DFT results

According to r²SCAN, VFeAs₂ (P2₁/m, No. 11) has a calculated density of 6.99 g/cm³, a decomposition energy (negative if stable) of 35 meV/atom, a crystal binding energy relative to isolated atoms of 4.12 eV per atom and a N(EF) of 0.49 per eV per atom.

At the RPBE level, the (110) surface of Gd2Ru2O7 (Fd-3m) shows an Ead of H using RPBE of -0.85 eV, a RPBE adsorption energy of CH₃ of 0.30 eV and a ΔE_H* − ΔE_CH₃* from RPBE of -1.14 eV.

According to r²SCAN, the (1 1 0) Nb₃Ru₅B₂ surface (P4/mbm, No. 127) has a surface energy of 3.04 J m⁻².

According to r²SCAN+U, HfV2O7 (Pa-3) has a calculated density of 3.73 g/cm³ and a decomposition energy (negative if stable) of -39 meV/atom.

According to r²SCAN, the (102) surface of Ba2Si3O8 (P21) has a surface energy of 0.79 J m⁻².

According to r²SCAN, HfPt₆Pb (P4/mmm, No. 123) has an average volume per atom of 16.7 Å^3/atom.

At the r²SCAN level, the (2 1 0) Gd₂ZrO₅ surface (Pnma, No. 62) shows an E_vac − E_VBM of 6.11 eV.

At the r²SCAN+rVV10 level, Ni2Se (Cmcm) shows a calculated density of 7.08 g/cm³, a decomposition energy (negative if stable) of 64 meV/atom, a crystal binding energy relative to isolated atoms of 4.36 eV per atom and a N(EF) of 0.68 per eV per atom.

At the r²SCAN level, the (3 1 1̄) ScMoN₂ surface (C2/m, No. 12) shows a WF of 2.56 eV.

At the HSE level, AgNO2 (Imm2) shows a computed electronic band gap of 2.66 eV.

At the r²SCAN level, CuAl₂O₄ (Fd3̄m, No. 227) shows a computed Eg (direct) of 0.48 eV.

At the r²SCAN level, Hf₅Ge₂Si₂ (Pnma, No. 62) shows a formation enthalpy of -0.82 eV per atom.

According to r²SCAN+U, PtVO₄ (I4₁md, No. 109) has a calculated density of 8.29 g/cm³ and a decomposition energy (negative if stable) of -4 meV/atom.

At the r²SCAN level, Sn₂Te₃ (R3̄m, No. 166) shows a minimum swap energy ΔE_swap over pairs of unlike atoms of 1.23 eV.

According to r²SCAN+rVV10, SiAsTe₃ (R3̄, No. 148) has an average volume per atom of 29.7 Å^3/atom.

At the HSE level, Ce₆YO₁₂ (R3̄, No. 148) shows a computed electronic band gap of 0.18 eV.

At the r²SCAN+U level, Na3TlFe2O6 (C2/m) shows a calculated density of 5.75 g/cm³ and a decomposition energy (negative if stable) of 38 meV/atom.

At the r²SCANh level, LaTiSbO6 (P312) shows a computed electronic band gap of 4.45 eV.

According to r²SCAN+rVV10, a Li interstitial defect (Liᵢ) in Ba₂Zn₂P₃ (C2/m, No. 12) (remark: may include the filling of a band) has a binding energy (BE) of one additional Li atom of 0.62 eV and a voltage on addition of one Li atom of 0.62 V.

At the r²SCAN level, Cu2MgIn2S5 (C2221) shows an ion-clamped dielectric constant (r²SCAN) of 7.09.

According to r²SCAN, Li₂SrGeS₄ (I4̄2m, No. 121) has an ionisation energy of a hydrogen-like donor of 92.7 meV, an effective Bohr radius of a hydrogenic donor of 8.7 Å and a static dielectric constant for point-charge screening of 9.1.

At the r²SCAN+rVV10 level, the (1 0 1) Ga₄GeAs₂S surface (I4̄2m, No. 121) shows a surface energy of 0.93 J m⁻².

At the HSE level, CuCdAlTe₃ (C222₁, No. 20) shows a computed Eg (direct) of 1.91 eV.

At the r²SCAN level, Re₇Co₃ (P2₁, No. 4) shows a shear modulus of elasticity of 120 GPa and an elastic modulus (E) of 321 GPa.